{"compound": "wurtzite ZnO", "space_group": "P63mc", "system": "N on O's site next to Na on Zn's site, charge +2, spin 1, about C1 symmetry, nucleus: Na with 3 O at 2.13 to 2.21 Å and 1 N at 2.77 Å, part of the defect, 2.77 Å from the atom with the most spin", "method": "PBEsol on HSE06 geometries", "remark": "the isotropic part lacks core polarization", "isotropic hyperfine constant A_iso of ²³Na [MHz]": 6.15, "²³Na axial hyperfine parameter b (with A∥ = a + 2b) [MHz]": 1.34}
{"compound": "reaction Al(CH3)* → Al* + CH3* on Al-terminated Al3Ta(110) precovered with 9.3 C per nm²", "system": "1.4 nm² of surface per periodic cell", "method": "r2SCAN+rVV10//rev-vdW-DF2", "remark": "the same calculation in rev-vdW-DF2 missed its lab check on clean surfaces' barriers; the surface itself rearranges; the layer rearranges into a lower form than its reference; the layer has a lower arrangement that the search missed; counts from the reactant's rearranged layer; the top may be too high, as its layer is in a higher form than the reactant's; the search may have missed a lower arrangement of the layer; may include a further rebuilding of the surface; the top lies below the separated reactants or products", "activation energy (Ea) relative to the adsorbed reactant state [eV]": -0.15}
{"compound": "reaction Mo(N(CH3)2)4(g) + 2 CH3OH(g) → Mo(s) + 4 HN(CH3)2(g) + 2 HCHO(g)", "method": "RPBE//rev-vdW-DF2", "remark": "this method missed its lab check, putting depositions too far uphill", "electronic reaction energy ΔEr [eV]": 0.00, "ΔG at 200 °C with each gas at 1 bar [eV]": -2.33, "ΔG at 300 °C with each gas at 1 bar [eV]": -2.78, "ΔG at 400 °C with each gas at 1 bar [eV]": -3.22}
{"compound": "O2* → 2O* step on Ru(10-15) precovered with 2,4-dimethylpentadienyl (dmpd) at 1.2 per nm²", "system": "1.69 nm² cell, dmpd: 2,4-dimethylpentadienyl", "method": "optB88-vdW//rev-vdW-DF2", "remark": "the same calculation in rev-vdW-DF2 missed its lab check on clean surfaces' barriers; an adsorbed state may be short-lived; it may split as it lands", "activation energy (Ea) relative to the adsorbed reactant state [eV]": 0.01}
{"compound": "non-crystalline In2O3", "system": "O atom (bonded to 4 In; 2.76 Å from the defect) at an O vacancy (charge +2; the missing O was bonded to 4 In; nearest metals In at 2.4 Å, In at 2.4 Å, In at 2.4 Å, In at 2.5 Å and In at 3.1 Å)", "method": "LAK on r2SCAN geometries", "remark": "such values missed their lab check; a learned potential made the glass", "¹⁷O QCC (C_Q) [MHz]": 3.69}
{"compound": "amorphous GaZnO_x (Ga/Zn = 1/5)", "system": "O atom (bonded to 1 Ga and 2 Zn; 2.92 Å from the defect) at an O vacancy holding one H (charge +1; as H on metal; the missing O was bonded to 4 Zn; nearest metals Zn at 1.6 Å, Zn at 2.0 Å, Zn at 2.1 Å, Zn at 2.9 Å and Zn at 3.5 Å)", "method": "r2SCAN meta-GGA", "remark": "such values missed their lab check; a learned potential made the glass", "¹⁷O QCC (C_Q) [MHz]": 5.43, "electric-field-gradient (EFG) asymmetry η": 0.38}
{"compound": "adsorbed Mn monomer on compressively strained Au(111) (3%, biaxial)", "method": "transition-state theory on r2SCAN+rVV10", "remark": "not checked against measurements; the adatom is metastable, as it's lower once it enters or rearranges the surface; only a scale, as the barrier is under 3 kT", "hop frequency per pathway in the easiest direction at 25 °C [s⁻¹]": 4.1e+11, "hop frequency per pathway in the easiest direction at 100 °C [s⁻¹]": 5.8e+11, "hop frequency per pathway in the easiest direction at 250 °C [s⁻¹]": 8.7e+11, "hop frequency per pathway in the easiest direction at 400 °C [s⁻¹]": 1.1e+12}
{"compound": "thermal ALD of Al3Sc on Al/Sc-terminated Al3Sc(111) from Sc(N(CH3)2)3, then AlH3(N(CH3)3)", "system": "doses: 10 Pa for 2 s then 100 Pa for 10 s, with 5 s purges", "method": "a mean-field microkinetic model on r2SCAN+rVV10//rev-vdW-DF2 (worse than guessing on published processes)", "remark": "this model missed its lab check; growth from the precursor alone may be false; the model has no sink for the precursor's carbon, so any that stays limits growth; saturation is unsure, as dense layers rebuild the surface; the cycles deposit an excess of the co-reactant's metal, with solid AlN favoured; the co-reactant alone keeps depositing its own metal; not yet steady", "net Al growth per cycle at 400 °C [atoms/nm²]": 1600, "net Sc growth per cycle at 400 °C [atoms/nm²]": 0.0090}
{"compound": "amorphous GaZnO_x (Ga/Zn = 1/1)", "system": "H atom (neighbours Zn at 1.65 Å (which has 4 O), Zn at 1.82 Å (4 O); nearest O at 2.68 and 2.72 Å) at interstitial H (charge -1; as H on metal; nearest metals Zn at 1.7 Å, Zn at 1.8 Å, Ga at 3.0 Å, Ga at 3.1 Å and Ga at 3.1 Å)", "method": "LAK on r2SCAN geometries", "remark": "such values missed their lab check, which had only other elements; a learned potential made the glass; usually not the lowest form at this charge", "²H quadrupolar coupling constant (C_Q) [MHz]": 0.068, "electric-field-gradient (EFG) asymmetry η": 0.10}
{"compound": "Al2O3 on (0001) GaN", "system": "N atom (bonded to 1 N at 1.26 Å and 2 Ga at 2.01 to 2.11 Å; 1.6 Å from the defect's centre; 4.6 Å into the GaN from the interface at the Ga face (0001) of GaN) at a Ga vacancy (charge +3; 6.1 Å into the GaN from the interface at the Ga face (0001) of GaN) in a stack", "method": "PBEsol ΔSCF on HSE06 geometries", "remark": "atoms' shifts narrowly missed their lab check; one small model of the interface; the glass has partly ordered; atoms move off their sites", "N 1s binding energy shift referenced to the average in the interior of defect-free GaN [eV]": 2.46, "initial-state term of the N 1s XPS chemical shift, measured from the mean peak position within the GaN layer of the defect-free model [eV]": 2.73, "final-state contribution to the N 1s binding-energy shift relative to the mean line inside defect-free GaN [eV]": -0.27}
{"compound": "SiH3Cl on Si-terminated Mo3Si(110) with 3.0 preadsorbed CO per nm²", "system": "1.35 nm² of surface per periodic cell", "method": "RPBE//rev-vdW-DF2", "remark": "the same calculation in rev-vdW-DF2 missed its lab check on clean surfaces", "adsorption energy E_ads (negative = bound) [eV]": -0.78, "adsorption energy relative to that on the clean surface (positive = destabilized) [eV]": 0.11}
{"compound": "gaseous Pd(C11H11N2)(acac) (C11H11N2 has SMILES Cc1cc(C)c(-c2ccccn2)[n-]1)", "system": "of the crystal in space group P21/c, Z = 8 (primitive cell)", "method": "rev-vdW-DF2", "dipole moment [D]": 3.06, "d_avg(Pd–O) [Å]": 2.006, "d_avg(Pd–N) [Å]": 2.000}